Calculated properties

DFT (LDA) gives C2Ge2HfSi3 (space group P3m1) a heat of formation of 0.1 eV/atom.

DFT-PBE predicts that Au2CuSn3 (space group P6_3/mcm) (remark: without LO-TO splitting) has a maximum zone-center phonon frequency (no LO-TO splitting) of 187 cm⁻¹.